With r2SCAN, we obtain for Ba₂AuGa₄Al₃ [P-4m2, #115] a ρλ figure of merit along the worst transport axis of 40.4 ×10⁻¹⁶ Ω m².

Calculations on Cu₃Pt₄O₁₂ [Im-3, #204] with r2SCAN yield a Cu spin moment magnitude (with SOC) of 0.25 μ_B.